Relaxed structures from a DFT study of Si on C's site at the Si core of the Frank partial of vacancy type in SiC (P63mc)

They can include metastable forms and reference structures, such as a clean host or a free molecule. Learned potentials proposed many of the starting structures, and made any amorphous part.

The defect in the perfect supercell (C383Si385, charge -2), relaxed in r2SCAN:
768
Lattice="15.992 -20.1532 0 15.992 20.1532 0 0 0 12.3107" pbc="T T T"
C 17.766 -15.729 0.003
Si 15.986 -15.107 0
C 10.658 -13.226 0.001
C 15.99 -13.22 0
Si 14.213 -12.591 0
Si 19.547 -12.592 -0.001
C 10.662 -8.189 -0.001
C 15.992 -8.187 0
C 21.322 -8.189 -0.001
Si 7.109 -7.564 -0.001
Si 12.438 -7.558 0
Si 17.768 -7.557 0
Si 23.098 -7.559 0
C 7.112 -5.67 0.003
C 12.438 -5.664 0.004
C 17.767 -5.664 0.004
C 23.095 -5.665 0.004
Si 5.336 -5.049 0.003
Si 10.662 -5.041 0.003
Si 15.991 -5.04 0.003
Si 21.319 -5.041 0.003
Si 26.649 -5.042 0.003
C 5.342 -3.16 0
C 10.666 -3.153 0
C 15.992 -3.152 0.001
C 21.32 -3.152 0.001
C 26.649 -3.153 0
Si 3.566 -2.53 0.004
Si 8.891 -2.522 -0.001
Si 14.217 -2.521 0
Si 19.544 -2.521 0
Si 24.872 -2.522 0
C 10.667 1.886 -0.001
C 15.993 1.884 0
C 21.32 1.885 0
Si 12.442 2.516 0
Si 17.768 2.515 0
Si 23.096 2.517 0
C 7.112 4.417 0.003
C 12.438 4.41 0.003
C 17.766 4.409 0.004
C 23.095 4.411 0.004
C 28.425 4.417 0.003
Si 5.337 5.049 0
Si 10.662 5.035 0.003
Si 15.99 5.032 0.003
Si 21.319 5.034 0.003
Si 26.648 5.039 0.003
C 10.661 6.922 0.001
C 15.991 6.92 0.001
C 21.321 6.922 0
Si 14.214 7.55 0
Si 8.885 7.556 0
Si 19.545 7.55 0
Si 24.874 7.556 0
C 10.659 11.96 -0.001
Si 12.436 12.588 0
C 12.434 14.484 0.003
C 17.767 14.466 0.002
Si 15.093 -17.621 1.539
C 15.097 -15.728 1.543
Si 13.32 -15.11 1.542
Si 18.66 -15.108 1.542
C 13.323 -13.222 1.54
C 18.658 -13.221 1.54
Si 11.547 -12.594 1.539
Si 16.88 -12.592 1.539
C 11.55 -10.7 1.536
C 16.882 -10.698 1.536
C 22.213 -10.7 1.536
Si 7.997 -10.081 1.536
Si 13.327 -10.075 1.536
Si 18.659 -10.075 1.536
C 7.997 -8.193 1.538
C 13.326 -8.188 1.538
C 18.657 -8.188 1.538
C 23.987 -8.19 1.538
Si 9.773 -7.56 1.539
Si 15.103 -7.557 1.539
Si 20.433 -7.558 1.539
Si 25.763 -7.561 1.539
C 9.774 -5.666 1.542
C 15.102 -5.664 1.542
C 20.431 -5.664 1.542
C 25.761 -5.666 1.542
Si 7.998 -5.043 1.542
Si 13.326 -5.04 1.542
Si 18.655 -5.04 1.542
Si 23.984 -5.041 1.542
C 2.71 -3.228 1.54
C 8.004 -3.155 1.54
C 13.329 -3.152 1.54
C 18.656 -3.152 1.54
C 23.984 -3.153 1.539
C 29.317 -3.151 1.54
Si 6.229 -2.524 1.539
Si 11.553 -2.522 1.539
Si 16.88 -2.521 1.539
Si 22.208 -2.521 1.539
Si 27.538 -2.521 1.539
Si 0.892 -0.622 1.533
C 6.242 -0.626 1.535
C 11.557 -0.627 1.535
C 16.882 -0.628 1.535
C 22.208 -0.627 1.535
C 27.532 -0.626 1.535
Si 8.014 -0.002 1.535
Si 13.332 -0.003 1.536
Si 18.657 -0.003 1.536
Si 23.983 -0.003 1.536
Si 29.309 -0.001 1.535
Si 2.918 0.093 1.536
C 8.005 1.889 1.538
C 13.329 1.885 1.538
C 18.656 1.885 1.538
C 23.984 1.886 1.538
C 29.314 1.889 1.538
C 2.713 1.958 1.539
Si 9.78 2.518 1.539
Si 15.105 2.515 1.539
Si 20.432 2.516 1.539
Si 25.76 2.518 1.539
Si 4.479 2.561 1.539
C 4.458 4.442 1.543
C 9.774 4.412 1.543
C 15.102 4.409 1.542
C 20.431 4.41 1.542
C 25.76 4.412 1.542
Si 7.999 5.039 1.542
Si 13.325 5.033 1.542
Si 18.654 5.033 1.542
Si 23.984 5.035 1.542
C 7.997 6.927 1.54
C 13.325 6.92 1.54
C 18.656 6.92 1.54
C 23.986 6.924 1.54
Si 16.88 7.549 1.539
Si 6.221 7.56 1.539
Si 11.549 7.552 1.539
Si 22.21 7.553 1.539
C 11.549 9.446 1.535
C 16.882 9.442 1.535
C 22.213 9.446 1.535
Si 7.997 10.075 1.536
Si 13.326 10.066 1.536
Si 18.659 10.065 1.536
C 13.322 11.953 1.538
C 18.66 11.95 1.538
Si 15.099 12.576 1.539
Si 20.444 12.574 1.539
C 15.095 14.465 1.543
C 20.453 14.457 1.543
Si 13.324 15.107 1.542
Si 18.681 15.06 1.542
Si 16.88 17.367 1.538
C 15.966 -18.194 3.116
Si 17.771 -17.622 3.083
C 17.766 -15.729 3.083
Si 15.986 -15.107 3.084
C 10.658 -13.226 3.078
C 15.99 -13.22 3.079
C 21.325 -13.219 3.081
Si 14.213 -12.591 3.078
Si 19.547 -12.592 3.079
C 8.885 -10.703 3.075
C 14.216 -10.698 3.074
C 19.548 -10.699 3.075
Si 10.661 -10.077 3.075
Si 15.993 -10.075 3.075
Si 21.324 -10.077 3.075
C 10.661 -8.189 3.077
C 15.992 -8.187 3.077
C 21.322 -8.189 3.077
Si 7.109 -7.563 3.079
Si 12.438 -7.558 3.078
Si 17.768 -7.557 3.078
Si 23.098 -7.559 3.078
C 7.112 -5.67 3.083
C 12.438 -5.664 3.082
C 17.767 -5.664 3.081
C 23.096 -5.665 3.081
Si 5.336 -5.049 3.081
Si 10.662 -5.041 3.081
Si 15.991 -5.04 3.081
Si 21.32 -5.041 3.081
Si 26.649 -5.042 3.081
C 5.342 -3.16 3.079
C 10.666 -3.153 3.079
C 15.992 -3.152 3.078
C 21.32 -3.153 3.078
C 26.649 -3.153 3.078
Si 3.566 -2.53 3.075
Si 8.891 -2.522 3.078
Si 14.217 -2.521 3.078
Si 19.544 -2.521 3.077
Si 24.872 -2.522 3.078
C 3.631 -0.629 3.109
C 8.898 -0.627 3.076
C 14.219 -0.627 3.074
C 19.545 -0.628 3.074
C 24.869 -0.627 3.074
C 30.137 -0.628 3.117
Si 5.383 0 3.095
Si 10.671 -0.003 3.075
Si 15.994 -0.003 3.075
Si 21.32 -0.003 3.074
Si 26.643 -0.002 3.076
C 5.347 1.894 3.08
C 10.667 1.886 3.078
C 15.993 1.884 3.077
C 21.32 1.885 3.077
C 26.647 1.887 3.078
Si 7.121 2.523 3.081
Si 12.442 2.516 3.078
Si 17.768 2.515 3.078
Si 23.095 2.517 3.078
Si 28.423 2.522 3.08
C 7.112 4.417 3.083
C 12.438 4.41 3.082
C 17.766 4.409 3.081
C 23.095 4.411 3.081
C 28.425 4.417 3.083
Si 5.338 5.049 3.085
Si 10.662 5.035 3.081
Si 15.99 5.032 3.081
Si 21.319 5.034 3.081
Si 26.648 5.039 3.081
C 10.661 6.923 3.079
C 15.991 6.92 3.078
C 21.321 6.922 3.079
Si 14.214 7.55 3.078
Si 8.885 7.556 3.078
Si 19.545 7.551 3.078
Si 24.874 7.556 3.078
C 8.885 9.45 3.075
C 14.215 9.443 3.074
C 19.548 9.443 3.075
Si 10.661 10.072 3.075
Si 15.992 10.064 3.075
Si 21.325 10.067 3.077
C 15.99 11.95 3.079
C 10.659 11.96 3.077
C 21.326 11.953 3.081
Si 12.436 12.588 3.078
Si 17.769 12.576 3.08
C 12.433 14.484 3.082
C 17.767 14.466 3.084
Si 15.975 15.06 3.103
C 15.966 16.926 3.115
Si 14.208 17.622 3.087
Si 31.858 0.093 3.281
Si 15.082 -17.591 4.642
C 15.089 -15.709 4.634
Si 13.314 -15.102 4.623
Si 18.655 -15.111 4.621
C 13.32 -13.217 4.618
C 18.657 -13.223 4.618
Si 11.545 -12.592 4.617
Si 16.88 -12.591 4.617
C 11.549 -10.699 4.613
C 16.882 -10.698 4.613
C 22.213 -10.7 4.614
Si 7.997 -10.08 4.614
Si 13.327 -10.075 4.614
Si 18.659 -10.075 4.614
C 7.997 -8.192 4.617
C 13.326 -8.188 4.616
C 18.657 -8.188 4.616
C 23.987 -8.19 4.616
Si 9.773 -7.559 4.617
Si 15.103 -7.557 4.617
Si 20.433 -7.558 4.617
Si 25.763 -7.561 4.617
C 9.774 -5.666 4.621
C 15.102 -5.663 4.62
C 20.431 -5.664 4.62
C 25.759 -5.667 4.62
Si 7.998 -5.043 4.621
Si 13.326 -5.04 4.62
Si 18.655 -5.04 4.619
Si 23.983 -5.041 4.619
C 2.662 -3.151 4.614
C 8.003 -3.155 4.619
C 13.329 -3.152 4.617
C 18.656 -3.152 4.617
C 23.983 -3.153 4.617
C 29.308 -3.161 4.623
Si 6.229 -2.523 4.618
Si 11.553 -2.522 4.617
Si 16.88 -2.521 4.616
Si 22.207 -2.522 4.616
Si 27.531 -2.524 4.621
C 6.254 -0.628 4.628
C 11.558 -0.627 4.614
C 16.882 -0.628 4.613
C 22.206 -0.627 4.613
C 27.508 -0.628 4.627
Si 2.67 -0.002 4.615
Si 8.019 -0.002 4.621
Si 13.332 -0.003 4.614
Si 18.657 -0.003 4.613
Si 23.981 -0.003 4.614
Si 29.271 0.001 4.64
C 2.665 1.888 4.616
C 8.006 1.887 4.619
C 13.33 1.885 4.616
C 18.656 1.885 4.616
C 23.982 1.886 4.616
C 29.304 1.895 4.625
Si 4.447 2.52 4.616
Si 9.78 2.518 4.618
Si 15.105 2.515 4.617
Si 20.431 2.516 4.616
Si 25.758 2.519 4.617
C 4.441 4.416 4.619
C 9.774 4.412 4.621
C 15.102 4.409 4.62
C 20.431 4.41 4.62
C 25.759 4.413 4.62
Si 7.998 5.038 4.622
Si 13.326 5.033 4.62
Si 18.654 5.032 4.62
Si 23.983 5.036 4.62
C 7.997 6.926 4.618
C 13.326 6.921 4.617
C 18.656 6.92 4.617
C 23.986 6.924 4.617
Si 16.88 7.549 4.617
Si 6.221 7.56 4.619
Si 11.549 7.552 4.617
Si 22.21 7.553 4.617
C 11.549 9.445 4.613
C 16.882 9.442 4.614
C 22.213 9.446 4.615
Si 7.997 10.075 4.614
Si 13.325 10.066 4.614
Si 18.659 10.066 4.615
C 13.32 11.951 4.617
C 18.658 11.953 4.618
Si 15.097 12.572 4.624
Si 20.434 12.589 4.617
C 15.088 14.456 4.636
C 20.432 14.485 4.62
Si 13.318 15.103 4.624
Si 18.653 15.107 4.618
Si 16.87 17.623 4.621
C 0.884 -0.628 4.681
C 15.983 -18.258 6.161
Si 17.764 -17.632 6.157
C 17.763 -15.736 6.159
Si 15.987 -15.101 6.164
C 10.657 -13.225 6.156
C 15.992 -13.216 6.159
C 21.323 -13.227 6.156
Si 14.213 -12.59 6.156
Si 19.546 -12.594 6.156
C 8.885 -10.703 6.152
C 14.216 -10.697 6.152
C 19.548 -10.7 6.152
Si 10.661 -10.076 6.153
Si 15.993 -10.074 6.152
Si 21.324 -10.077 6.153
C 10.662 -8.189 6.155
C 15.992 -8.187 6.155
C 21.321 -8.189 6.155
Si 7.107 -7.56 6.156
Si 12.438 -7.557 6.156
Si 17.768 -7.557 6.156
Si 23.098 -7.559 6.155
C 7.106 -5.666 6.159
C 12.438 -5.664 6.159
C 17.767 -5.663 6.159
C 23.095 -5.666 6.159
Si 5.329 -5.041 6.158
Si 10.662 -5.041 6.159
Si 15.991 -5.04 6.158
Si 21.319 -5.041 6.158
Si 26.646 -5.044 6.16
C 5.331 -3.152 6.155
C 10.666 -3.153 6.157
C 15.993 -3.152 6.156
C 21.319 -3.153 6.155
C 26.643 -3.156 6.158
Si 3.554 -2.52 6.154
Si 8.891 -2.522 6.157
Si 14.217 -2.521 6.155
Si 19.544 -2.521 6.155
Si 24.868 -2.522 6.156
C 3.561 -0.626 6.153
C 8.901 -0.628 6.157
C 14.22 -0.627 6.152
C 19.543 -0.628 6.151
C 24.86 -0.627 6.156
C 30.195 -0.626 6.159
Si 5.34 -0.002 6.154
Si 10.673 -0.003 6.155
Si 15.995 -0.003 6.152
Si 21.318 -0.003 6.152
Si 26.631 -0.001 6.159
Si 31.977 0.001 6.184
C 5.334 1.887 6.155
C 10.667 1.885 6.156
C 15.993 1.884 6.155
C 21.318 1.885 6.154
C 26.641 1.889 6.157
Si 7.111 2.518 6.156
Si 12.442 2.516 6.156
Si 17.768 2.515 6.155
Si 23.093 2.517 6.155
Si 28.415 2.525 6.16
C 7.106 4.412 6.159
C 12.438 4.41 6.159
C 17.767 4.409 6.159
C 23.094 4.411 6.159
C 28.419 4.42 6.161
Si 5.329 5.037 6.159
Si 10.662 5.035 6.159
Si 15.99 5.032 6.158
Si 21.318 5.034 6.158
Si 26.644 5.041 6.159
C 10.661 6.922 6.157
C 15.991 6.92 6.156
C 21.321 6.922 6.156
Si 8.885 7.555 6.156
Si 14.215 7.55 6.155
Si 19.545 7.551 6.156
Si 24.873 7.557 6.156
C 8.885 9.449 6.152
C 14.216 9.444 6.152
C 19.548 9.445 6.153
Si 10.661 10.071 6.153
Si 15.994 10.065 6.154
Si 21.324 10.072 6.153
C 10.658 11.959 6.155
C 15.992 11.95 6.158
C 21.323 11.96 6.155
Si 12.434 12.587 6.156
Si 17.767 12.588 6.156
C 12.428 14.481 6.161
C 17.764 14.484 6.159
Si 15.984 15.102 6.162
C 15.982 16.991 6.16
Si 14.207 17.628 6.158
Si 15.094 -17.624 7.695
C 15.095 -15.73 7.698
Si 13.318 -15.108 7.697
Si 18.654 -15.114 7.698
C 13.323 -13.221 7.695
C 18.657 -13.224 7.695
Si 11.546 -12.593 7.694
Si 16.882 -12.587 7.694
C 11.55 -10.7 7.691
C 16.883 -10.695 7.691
C 22.212 -10.702 7.691
Si 7.996 -10.079 7.691
Si 13.327 -10.075 7.691
Si 18.66 -10.075 7.691
C 7.996 -8.191 7.694
C 13.327 -8.187 7.694
C 18.657 -8.187 7.694
C 23.985 -8.191 7.694
Si 9.772 -7.559 7.695
Si 15.103 -7.557 7.695
Si 20.433 -7.558 7.694
Si 25.761 -7.562 7.694
C 9.772 -5.665 7.698
C 15.102 -5.663 7.698
C 20.431 -5.664 7.698
C 25.757 -5.668 7.698
Si 7.995 -5.041 7.697
Si 13.326 -5.04 7.697
Si 18.655 -5.04 7.697
Si 23.982 -5.042 7.697
C 2.662 -3.152 7.695
C 7.998 -3.152 7.695
C 13.33 -3.152 7.695
C 18.656 -3.152 7.695
C 23.98 -3.154 7.695
C 29.308 -3.158 7.695
Si 6.221 -2.521 7.694
Si 11.555 -2.522 7.694
Si 16.881 -2.521 7.694
Si 22.205 -2.522 7.694
Si 27.533 -2.523 7.694
C 0.889 -0.629 7.689
C 6.229 -0.627 7.69
C 11.562 -0.628 7.691
C 16.882 -0.628 7.691
C 22.201 -0.628 7.691
C 27.528 -0.627 7.69
Si 2.668 -0.003 7.691
Si 8.006 -0.003 7.691
Si 13.334 -0.003 7.691
Si 18.657 -0.003 7.691
Si 23.974 -0.002 7.691
Si 29.303 0 7.691
C 2.663 1.888 7.694
C 8 1.886 7.694
C 13.331 1.885 7.694
C 18.656 1.884 7.694
C 23.978 1.887 7.694
C 29.308 1.893 7.694
Si 4.442 2.517 7.694
Si 9.777 2.516 7.695
Si 15.105 2.515 7.694
Si 20.431 2.516 7.694
Si 25.753 2.521 7.694
C 4.439 4.413 7.698
C 9.772 4.411 7.698
C 15.102 4.409 7.698
C 20.431 4.409 7.698
C 25.756 4.415 7.698
Si 7.995 5.036 7.697
Si 13.326 5.033 7.697
Si 18.655 5.032 7.697
Si 23.981 5.037 7.697
C 7.996 6.924 7.695
C 13.326 6.921 7.695
C 18.657 6.92 7.695
C 23.984 6.925 7.695
Si 16.881 7.549 7.694
Si 6.219 7.556 7.694
Si 11.55 7.553 7.694
Si 22.209 7.554 7.694
C 11.55 9.446 7.691
C 16.883 9.441 7.691
C 22.212 9.448 7.691
Si 7.996 10.074 7.691
Si 13.327 10.068 7.691
Si 18.659 10.069 7.691
C 13.324 11.956 7.694
C 18.657 11.958 7.694
Si 15.101 12.584 7.694
Si 20.433 12.592 7.694
C 15.095 14.478 7.698
C 20.431 14.487 7.698
Si 13.319 15.106 7.697
Si 18.653 15.111 7.697
Si 16.874 17.627 7.694
C 15.983 -18.257 9.226
Si 17.764 -17.632 9.232
C 17.763 -15.736 9.238
Si 15.987 -15.101 9.231
C 10.657 -13.225 9.233
C 15.992 -13.216 9.231
C 21.323 -13.227 9.233
Si 14.213 -12.59 9.233
Si 19.546 -12.594 9.233
C 8.885 -10.702 9.229
C 14.216 -10.697 9.229
C 19.548 -10.7 9.229
Si 10.661 -10.076 9.23
Si 15.993 -10.074 9.23
Si 21.324 -10.077 9.23
C 10.662 -8.189 9.232
C 15.992 -8.187 9.233
C 21.321 -8.189 9.232
Si 7.107 -7.56 9.233
Si 12.438 -7.557 9.233
Si 17.768 -7.557 9.233
Si 23.098 -7.559 9.233
C 7.106 -5.666 9.237
C 12.438 -5.664 9.236
C 17.767 -5.663 9.237
C 23.095 -5.666 9.237
Si 5.329 -5.042 9.237
Si 10.662 -5.041 9.236
Si 15.991 -5.04 9.236
Si 21.319 -5.041 9.236
Si 26.645 -5.044 9.235
C 5.331 -3.152 9.234
C 10.666 -3.153 9.233
C 15.993 -3.152 9.234
C 21.319 -3.153 9.234
C 26.643 -3.156 9.231
Si 3.553 -2.52 9.234
Si 8.89 -2.522 9.232
Si 14.217 -2.521 9.233
Si 19.544 -2.521 9.233
Si 24.868 -2.522 9.232
C 3.561 -0.625 9.228
C 8.901 -0.628 9.224
C 14.221 -0.628 9.23
C 19.544 -0.628 9.23
C 24.86 -0.628 9.226
C 30.195 -0.626 9.222
Si 5.34 -0.003 9.228
Si 10.673 -0.003 9.227
Si 15.995 -0.003 9.23
Si 21.318 -0.003 9.231
Si 26.631 -0.001 9.223
Si 31.977 0.001 9.196
C 5.334 1.887 9.233
C 10.667 1.885 9.231
C 15.993 1.884 9.233
C 21.319 1.885 9.233
C 26.64 1.889 9.23
Si 7.111 2.518 9.233
Si 12.442 2.516 9.232
Si 17.768 2.515 9.233
Si 23.093 2.517 9.234
Si 28.415 2.526 9.229
C 7.107 4.412 9.237
C 12.438 4.41 9.236
C 17.767 4.409 9.237
C 23.094 4.411 9.237
C 28.419 4.42 9.235
Si 5.329 5.037 9.236
Si 10.662 5.035 9.236
Si 15.99 5.032 9.236
Si 21.318 5.034 9.236
Si 26.644 5.041 9.235
C 10.661 6.922 9.233
C 15.991 6.919 9.233
C 21.321 6.922 9.233
Si 8.885 7.555 9.232
Si 14.215 7.55 9.233
Si 19.545 7.551 9.233
Si 24.873 7.557 9.233
C 8.885 9.449 9.229
C 14.216 9.444 9.229
C 19.548 9.445 9.229
Si 10.661 10.071 9.23
Si 15.994 10.065 9.229
Si 21.324 10.072 9.23
C 10.658 11.959 9.232
C 15.992 11.95 9.229
C 21.323 11.96 9.232
Si 12.434 12.587 9.232
Si 17.767 12.588 9.233
C 12.428 14.481 9.234
C 17.764 14.484 9.237
Si 15.983 15.102 9.233
C 15.983 16.991 9.23
Si 14.207 17.628 9.23
Si 15.082 -17.59 10.746
C 0.884 -0.628 10.698
Si 29.272 0.001 10.742
C 15.089 -15.709 10.762
Si 13.314 -15.102 10.771
Si 18.655 -15.111 10.775
C 13.32 -13.217 10.772
C 18.657 -13.222 10.772
Si 11.545 -12.591 10.772
Si 16.88 -12.591 10.772
C 11.549 -10.699 10.768
C 16.882 -10.698 10.769
C 22.213 -10.7 10.767
Si 7.997 -10.08 10.768
Si 13.327 -10.075 10.769
Si 18.659 -10.075 10.769
C 7.997 -8.192 10.77
C 13.326 -8.188 10.771
C 18.657 -8.188 10.771
C 23.987 -8.191 10.771
Si 9.773 -7.559 10.772
Si 15.103 -7.557 10.772
Si 20.433 -7.558 10.772
Si 25.763 -7.561 10.772
C 9.774 -5.666 10.775
C 15.102 -5.664 10.775
C 20.431 -5.664 10.776
C 25.759 -5.667 10.776
Si 7.998 -5.043 10.774
Si 13.326 -5.04 10.775
Si 18.655 -5.04 10.775
Si 23.983 -5.041 10.775
C 2.662 -3.15 10.776
C 8.003 -3.155 10.771
C 13.329 -3.152 10.772
C 18.656 -3.152 10.773
C 23.983 -3.153 10.773
C 29.308 -3.161 10.766
Si 6.228 -2.524 10.77
Si 11.553 -2.522 10.771
Si 16.88 -2.521 10.772
Si 22.207 -2.522 10.772
Si 27.532 -2.524 10.767
C 6.254 -0.628 10.752
C 11.558 -0.627 10.767
C 16.882 -0.628 10.769
C 22.206 -0.627 10.769
C 27.509 -0.628 10.754
Si 2.67 -0.002 10.767
Si 8.019 -0.002 10.761
Si 13.332 -0.003 10.769
Si 18.657 -0.003 10.769
Si 23.981 -0.003 10.769
C 2.665 1.888 10.772
C 8.006 1.887 10.769
C 13.33 1.885 10.771
C 18.656 1.885 10.772
C 23.982 1.886 10.771
C 29.304 1.896 10.762
Si 4.447 2.52 10.773
Si 9.78 2.518 10.77
Si 15.105 2.515 10.772
Si 20.431 2.516 10.772
Si 25.758 2.519 10.772
C 4.441 4.416 10.777
C 9.774 4.412 10.775
C 15.102 4.409 10.775
C 20.431 4.41 10.776
C 25.759 4.413 10.776
Si 7.998 5.038 10.774
Si 13.326 5.033 10.775
Si 18.654 5.032 10.775
Si 23.983 5.036 10.775
C 7.997 6.926 10.772
C 13.326 6.921 10.772
C 18.656 6.92 10.772
C 23.986 6.924 10.772
Si 16.88 7.549 10.772
Si 6.221 7.56 10.77
Si 11.549 7.552 10.772
Si 22.21 7.553 10.771
C 11.549 9.445 10.768
C 16.882 9.442 10.768
C 22.213 9.446 10.767
Si 7.997 10.075 10.768
Si 13.325 10.066 10.769
Si 18.659 10.066 10.768
C 13.32 11.951 10.77
C 18.658 11.953 10.769
Si 15.097 12.572 10.764
Si 20.434 12.589 10.772
C 15.088 14.455 10.759
C 20.432 14.485 10.776
Si 13.318 15.103 10.77
Si 18.653 15.108 10.777
Si 16.87 17.623 10.767
Si 31.857 0.094 12.097
C 15.965 -18.194 12.272
Si 17.77 -17.622 12.306
C 21.325 -13.219 12.309
C 8.885 -10.703 12.307
C 14.216 -10.698 12.307
C 19.548 -10.699 12.307
Si 10.661 -10.077 12.308
Si 15.993 -10.075 12.308
Si 21.324 -10.076 12.307
C 3.631 -0.628 12.272
C 8.898 -0.627 12.305
C 14.219 -0.627 12.307
C 19.545 -0.628 12.307
C 24.869 -0.627 12.307
C 30.137 -0.628 12.265
Si 5.383 0 12.286
Si 10.671 -0.003 12.307
Si 15.994 -0.003 12.308
Si 21.32 -0.003 12.308
Si 26.643 -0.002 12.306
C 5.347 1.894 12.308
C 26.648 1.887 12.309
Si 7.12 2.522 12.308
Si 28.423 2.521 12.308
C 8.885 9.45 12.307
C 14.215 9.443 12.307
C 19.548 9.443 12.306
Si 10.662 10.072 12.308
Si 15.992 10.064 12.307
Si 21.325 10.067 12.306
C 15.99 11.95 12.308
C 21.326 11.953 12.307
Si 17.769 12.576 12.308
Si 15.975 15.06 12.292
C 15.966 16.925 12.274
Si 14.208 17.622 12.3
